Simulation summary

Within DFT-r2SCAN, In at the coincidence interface of Rh(111) with β-Si3N4(0001) (substituting on the most open Rh site, one solute atom per 1.56 nm², matched at 25:3 surface cells, rotated by 30°, Si3N4 strained by 2% and 2%) (remark: not checked against measurements; an idealized interface, with no sites tried inside the Si3N4) is found to have a segregation energy from a substitutional site in bulk Rh (negative if bound) of -0.76 eV.

A C atom (bonded to H, 2 C and Ru; one of 6 alike) of intact adsorbed Ru(EtCp)2 on clean β-Si₃N₄(0001) surface (adsorption density 0.67 nm⁻²) was studied in r2SCAN ΔSCF on r2SCAN+rVV10 geometries (remark: not checked against measurements; the surface is metastable, as it has a lower form; partly dissociated, with a bond stretched by over 18%), where its core-level C 1s binding-energy shift (relative to C bonded to H, 2 C and Ru in gaseous Ru(EtCp)2, a mean over 6 such atoms) equals 0.38 eV, its initial-state part of the C 1s shift (relative to C bonded to H, 2 C and Ru in gaseous Ru(EtCp)2, a mean over 6 such atoms) equals 1.75 eV and its final-state (screening) part of the C 1s shift (relative to C bonded to H, 2 C and Ru in gaseous Ru(EtCp)2, a mean over 6 such atoms) equals -1.37 eV.

Cd on Sn's site in rutile SnO2 [P42/mnm] (charge +1, spin 3/2, about C1 symmetry, nucleus: Sn with 6 O at 1.99 to 2.11 Å, 2.11 Å from the atom with the most spin) was studied in DD-PBE0 on HSE06 geometries (remark: the isotropic part lacks core polarization), where its isotropic ¹¹⁹Sn hyperfine coupling a equals 51.4 MHz and its axial ¹¹⁹Sn hyperfine coupling b (A∥ = a + 2b) equals 1.68 MHz.

the TS geometry for migration of atomic boron into Mo(100) (1.3 B atoms per nm², between the lowest-energy surface and subsurface (depth ≤ 2.15 Å) sites) was studied in rev-vdW-DF2 (remark: the saddle leads to a state with a displaced host atom), where its vibrational frequency of B in the fixed host (lower of two modes across the path) equals 319 cm⁻¹ and its vibrational frequency of B in the fixed host (higher of two modes across the path) equals 575 cm⁻¹.

Within DD-r2SCAN, Ga-site Ir in β-gallium oxide [C2/m] (Ga site, CN = 6 (O), d_avg = 2.00 Å, M = 2 μB (q = +2), 1 μB (q = +1)) is found to have a transition level above valence band (+2/+1) of 1.62 eV and a transition level below conduction band (+2/+1) of 3.92 eV.

An ordered monolayer of the thiol C12H10S (R-SH → RS* + H*, R = biphenyl-4-yl, H* on a surface anion) on unpassivated (110) face of rutile-structured TiO₂ (2-molecule cell, 5.23 molecules/nm²) was studied in r2SCAN+rVV10 on rev-vdW-DF2 geometries (remark: this kind of calculation missed its lab check; sensitive to the slab's thickness; such changes were mostly too negative; not every molecule is bonded to the surface; protons moved, so the layer isn't quite the equation's product; may be far off, as the layer closes the slab's gap), where its change in work function on coating (the step in the vacuum level, with no band bending) equals -0.71 eV.

Within HSE06 on r2SCAN geometries, an In atom (bonded to 5 O at 2.07 to 2.28 Å) in amorphous indium gallium oxide with an atomic In:Ga ratio of 3:1 (defect-free, melt-quenched sample 6) (remark: such values missed their lab check, which had only other elements; a learned potential made the glass) is found to have a quadrupole coupling C_Q of ¹¹⁵In of -283 MHz.

Within rev-vdW-DF2 with HSE06 band edges, Te-site Ir in α-tellurium dioxide (chemical potentials referenced to the elemental phases) (remark: not checked against measurements) is found to have a formation energy with Fermi level in mid gap of 3.15 eV and a most stable charge with Fermi level in mid gap of -1 e.

Within RPBE on r2SCAN+rVV10 geometries, a short-circuited Pd(110)/wurtzite Al₀.₆₇Sc₀.₃₃N(0001)/Pd(110) capacitor (single-domain ordered-alloy slab with 8 cation planes, minority cations forming zigzag chains, fcc palladium strained to fit the slab, atomically abrupt interfaces) (remark: not checked against measurements; the electrode is strained by up to 5.6%; an electrode reconstructed) is found to have an out-of-plane electric field in the film (negative if it opposes the polarization) of -4.2 MV/cm.

Within HSE06 on r2SCAN geometries, a Zn atom (bonded to 5 O; 3.28 Å from the defect) at an O vacancy holding two H (charge 0; as two H on metals; the missing O was bonded to 1 Ga and 3 Zn; nearest metals Ga at 1.6 Å, Zn at 2.1 Å, Zn at 2.2 Å, Zn at 2.7 Å and Zn at 3.4 Å) in amorphous multicomponent oxide with In, Ga and Zn cations in a mole ratio of 1:3:6 (remark: such values missed their lab check; a learned potential made the glass) is found to have a quadrupole coupling C_Q of ⁶⁷Zn of 33.8 MHz.

Within DFT-r2SCAN, an O atom (bonded to 2 In and 2 Zn; 3.07 Å from the defect) at interstitial H (charge -1; as a hydroxyl; nearest metals Zn at 2.5 Å, Zn at 2.7 Å, In at 2.8 Å, In at 2.8 Å and In at 3.0 Å) in amorphous indium zinc oxide with an atomic In:Zn ratio of 1:1 (remark: not checked against measurements; a learned potential made the glass; it may ionize in a larger cell; metals trap two of the electrons, and in HSE06 such forms are almost never as stable as charge +1; without the cell's charged background, about 0.2 eV higher per unit of positive charge; with the core hole its sign may differ) is found to have an initial-state O 1s binding-energy shift (relative to its element's mean in the defect-free film) of -0.21 eV and an initial-state O 1s binding-energy shift (relative to the same atom without the defect) of -0.13 eV.

Ge (germanium) [P6₃/mmc] (hexagonal-diamond structure, in tension along [0001], other stresses relaxed) was studied in DFT-r2SCAN, where its distance between the Ge-Ge neighbours that the load stretches most (at 0% tensile strain) equals 2.472 Å, its distance between the Ge-Ge neighbours that the load stretches most (at 1% tensile strain) equals 2.489 Å, its distance between the Ge-Ge neighbours that the load stretches most (at 2.5% tensile strain) equals 2.516 Å, its distance between the Ge-Ge neighbours that the load stretches most (at 5% tensile strain) equals 2.564 Å, its distance between the Ge-Ge neighbours that the load stretches most (at 7.5% tensile strain) equals 2.617 Å and its distance between the Ge-Ge neighbours that the load stretches most (at 10% tensile strain) equals 2.671 Å.